First-principles data

With GGA-PBE, we obtain for Hf2WO7 (C2221) a mass per unit volume of 7.51 g/cm3, a ΔE vs. competing phases of 28 meV/atom and an E_coh of 7.23 eV atom⁻¹.
With GGA-PBE, we obtain for KBF4 (Ama2) a mass per unit volume of 2.07 g/cm3, a ΔE vs. competing phases of 8 meV/atom and an E_coh of 4.98 eV atom⁻¹. In experiments on KBF4 (orthorhombic, Pnma), the density is 2.505 g/cm³.
With GGA-PBE, we obtain for TaWC (P3m1) a mass per unit volume of 15.73 g/cm3, a ΔE vs. competing phases of 72 meV/atom, an E_coh of 8.46 eV atom⁻¹ and a density of states at the Fermi energy of 0.34 per eV per atom.
With r²SCAN, we obtain for Ni2CuAl (Fm-3m) a mass per unit volume of 7.67 g/cm3, a ΔE vs. competing phases of 24 meV/atom, an E_coh of 4.56 eV atom⁻¹ and a density of states at the Fermi energy of 0.52 per eV per atom.
With r²SCAN, we obtain for BaYCuCoO5 (P4mm) a mass per unit volume of 6.28 g/cm3, a ΔE vs. competing phases of 16 meV/atom and an E_coh of 5.51 eV atom⁻¹.
Calculations on CoPO4 (P3121) with r²SCAN yield a mass per unit volume of 3.16 g/cm3, a ΔE vs. competing phases of 42 meV/atom and an E_coh of 5.09 eV atom⁻¹.
Calculations on CoZrI4Br2 (C2/m) with r2SCAN+U yield a mass per unit volume of 4.16 g/cm3 and a ΔE vs. competing phases of 36 meV/atom.
Calculations on RbLaOs2O7 (P4/mmm) with r²SCAN yield a mass per unit volume of 7.39 g/cm3 and an E_coh of 5.54 eV atom⁻¹.
Calculations on MnIrSi (Pnma) with GGA-PBE yield a mass per unit volume of 10.78 g/cm3, a ΔE vs. competing phases of -27 meV/atom, an E_coh of 5.79 eV atom⁻¹ and a density of states at the Fermi energy of 0.09 per eV per atom.
Calculations on KCu2F6 (I41/amd) with r²SCAN yield a mass per unit volume of 3.63 g/cm3, an E_coh of 3.64 eV atom⁻¹ and a density of states at the Fermi energy of 0.141 per eV per atom.
Calculations on ScIr3Si2 (Imma) (non-spin-polarized) with r²SCAN yield a mass per unit volume of 12.08 g/cm3, an E_coh of 6.71 eV atom⁻¹ and a density of states at the Fermi energy of 0.25 per eV per atom.
With r²SCAN, we obtain for Li2MgS2 (P-3m1) a mass per unit volume of 2.12 g/cm3, a ΔE vs. competing phases of 24 meV/atom and an E_coh of 3.71 eV atom⁻¹.